Simulation summary

A Ga atom (with a share of the trapped electrons; neighbours O at 1.88, 1.90 and 1.92 Å; nearest metal Ga at 2.65 Å; 3.6 Å from the defect) at an O vacancy holding one H (charge -1; as H on metal; the missing O was bonded to 1 In and 2 Zn; nearest metals Zn at 1.9 Å, In at 2.2 Å, Zn at 2.4 Å, Ga at 3.0 Å and Zn at 3.5 Å) in amorphous InGaZnO4 was studied in LAK on r2SCAN geometries (remark: such values missed their lab check; a learned potential made the glass; metals trap two of the electrons, and in HSE06 such forms are almost never as stable as charge +1; the sign means little, as η is near 1), where its gallium-71 quadrupolar coupling C_Q equals -20.7 MHz and its electric-field-gradient (EFG) asymmetry η equals 0.98.